{"compound": "Ag4Cu", "space_group": "C2/c", "method": "r2SCAN+rVV10", "density of states within about 0.2 eV of the Fermi level [states/eV per atom]": 0.249}
{"compound": "Ge3NiPt2Ti3", "space_group": "Imm2", "method": "HSE06", "volume [Å³ per atom]": 16.5}
{"compound": "Fe2RuZr3", "space_group": "P4/mmm", "system": "neutral vacant Zr site (14-fold site), 24-atom cell, from the pure elements", "method": "HSE06", "remark": "doubtful: it includes the strain energy of another functional's geometry", "defect formation energy [eV]": 2.27}
{"compound": "NiTi", "space_group": "Pnma", "system": "(001) surface, 10.1 Å film", "method": "PBEsol", "work function [eV]": 3.80}
{"compound": "beta-Nb2C", "space_group": "P-31m", "system": "B substituting for C (site 1 of 2), 8.33% B", "method": "HISS", "density of states within about 0.4 eV of the Fermi level [states/eV per atom]": 0.328}
{"compound": "Ti4CuPt3Al8", "space_group": "I4/mmm", "method": "r2SCAN", "energy of formation [eV per atom]": -0.68}
{"compound": "AsTaTe", "space_group": "Immm", "method": "HSE06", "density of states within about 0.2 eV of the Fermi level [states/eV per atom]": 0.364}
{"compound": "(110) ScZn3Zr2 surface", "space_group": "P4/mmm", "system": "9.3 Å film", "method": "r2SCAN", "density of states within about 0.2 eV of the Fermi level [states/eV per atom]": 0.881}